Crystal	System	Theory	Remark	Result
amorphous In-Ga-Zn oxide (In:Ga:Zn = 2:2:1)	O atom (bonded to 1 In and 3 Ga at 1.85 to 2.36 Å), defect-free, quenched sample 5	HSE06 on r2SCAN geometries	such values missed their lab check; a learned potential made the glass	¹⁷O QCC (C_Q) 2.98 MHz
amorphous In-Ga-Zn-O (In:Ga:Zn = 3:1:2)	O atom (bonded to 1 In, 1 Ga and 2 Zn; 2.48 Å from the defect) at interstitial H (charge +1; as a hydroxyl; nearest metals Zn at 2.4 Å, In at 2.5 Å, Ga at 2.6 Å, Ga at 2.9 Å and In at 2.9 Å)	r²SCAN	such values missed their lab check; a learned potential made the glass; includes a lasting rearrangement of the glass	¹⁷O QCC (C_Q) 1.69 MHz; η_Q 0.88
amorphous In-Ga-Zn-O (In:Ga:Zn = 2:1:3)	O atom (bonded to 1 In, 1 Ga and 2 Zn at 1.86 to 2.20 Å) (the lower in coupling of 2 such), melt-quench model no. 2, without defects	HSE06 on r2SCAN geometries	such values missed their lab check; a learned potential made the glass	¹⁷O QCC (C_Q) -2.73 MHz
a-InGaZnO₄ obtained at a quenching rate of 3 K ps⁻¹	O atom (bonded to 1 In, 1 Ga and 2 Zn; 3.83 Å from the defect) at an O vacancy holding one H (charge -1; as H on metal; the missing O was bonded to 2 In, 1 Ga and 1 Zn; nearest metals In at 1.3 Å, In at 2.1 Å, Ga at 2.3 Å, Zn at 2.7 Å and Ga at 3.4 Å)	HSE06 on r2SCAN geometries	such values missed their lab check; a learned potential made the glass; metals trap two of the electrons, and in HSE06 such forms are almost never as stable as charge +1	¹⁷O QCC (C_Q) -2.82 MHz
amorphous Ga2O3	O atom (bonded to 3 Ga; 3.60 Å from the defect) at an O vacancy (charge +2; the missing O was bonded to 3 Ga; nearest metals Ga at 2.4 Å, Ga at 2.4 Å, Ga at 3.0 Å, Ga at 3.2 Å and Ga at 3.5 Å)	LAK on r2SCAN geometries	such values missed their lab check; a learned potential made the glass; includes a lasting rearrangement of the glass	¹⁷O QCC (C_Q) 5.60 MHz
amorphous In-Zn oxide (In:Zn = 1:3)	O atom (bonded to 2 In and 2 Zn; 2.60 Å from the defect) at interstitial H (charge -1; as H on metal; nearest metals In at 2.0 Å, In at 2.1 Å, Zn at 2.4 Å, Zn at 2.6 Å and Zn at 2.7 Å)	LAK on r2SCAN geometries	such values missed their lab check; a learned potential made the glass; usually not the lowest form at this charge	¹⁷O QCC (C_Q) 1.48 MHz
amorphous In-Ga-Zn-O (In:Ga:Zn = 2:1:1)	O atom (bonded to 2 In and 1 Ga; 2.55 Å from the defect) at interstitial H (charge -1; as H on metal; nearest metals Zn at 1.7 Å, In at 2.0 Å, Ga at 2.7 Å, In at 3.2 Å and In at 3.3 Å)	LAK on r2SCAN geometries	such values missed their lab check; a learned potential made the glass; usually not the lowest form at this charge	¹⁷O QCC (C_Q) 5.16 MHz
amorphous In-Ga-Zn-O (In:Ga:Zn = 1:1:4)	O atom (bonded to 1 In and 3 Zn at 1.97 to 2.15 Å), melt-quench model no. 2, without defects	LAK on r2SCAN geometries	such values missed their lab check; a learned potential made the glass	¹⁷O QCC (C_Q) 2.20 MHz
amorphous In-Ga-Zn-O (In:Ga:Zn = 1:3:6)	O atom (bonded to 1 In, 1 Ga and 1 Zn; 2.25 Å from the defect) at interstitial H (charge +1; as a hydroxyl; nearest metals Zn at 2.5 Å, Zn at 2.5 Å, In at 2.7 Å, Ga at 2.9 Å and Zn at 3.0 Å)	LAK on r2SCAN geometries	such values missed their lab check; a learned potential made the glass; the structure isn't a minimum in HSE06	¹⁷O QCC (C_Q) 3.53 MHz
amorphous In-Ga-Zn-O (In:Ga:Zn = 1:3:2)	O atom (bonded to 2 Ga and 1 Zn; 3.23 Å from the defect) at an O vacancy (charge 0; the missing O was bonded to 1 In, 1 Ga and 2 Zn; nearest metals Ga at 1.5 Å, Zn at 1.5 Å, Zn at 2.3 Å, In at 2.7 Å and Ga at 3.4 Å)	HSE06 on r2SCAN geometries	such values missed their lab check; a learned potential made the glass	¹⁷O QCC (C_Q) 4.57 MHz
amorphous In-Ga-Zn-O (In:Ga:Zn = 4:2:3)	O atom (bonded to 1 In and 2 Ga; to 2 In and 1 Ga without the defect; 3.26 Å from the defect) at an O vacancy holding one H (charge +1; as H on metal; the missing O was bonded to 2 In and 1 Ga; nearest metals Ga at 1.6 Å, In at 2.1 Å, In at 2.9 Å, In at 3.1 Å and Ga at 3.2 Å)	LAK on r2SCAN geometries	such values missed their lab check; a learned potential made the glass	¹⁷O QCC (C_Q) 4.43 MHz
amorphous In-Ga-Zn-O (In:Ga:Zn = 3:2:1)	O atom (bonded to 2 In and 2 Ga; 3.96 Å from the defect) at an O vacancy (charge 0; the missing O was bonded to 3 In and 1 Ga; nearest metals Ga at 1.4 Å, In at 1.8 Å, In at 2.3 Å, In at 2.9 Å and Ga at 3.7 Å)	r²SCAN	such values missed their lab check; a learned potential made the glass; the structure isn't a minimum in HSE06	¹⁷O QCC (C_Q) 2.99 MHz; η_Q 0.65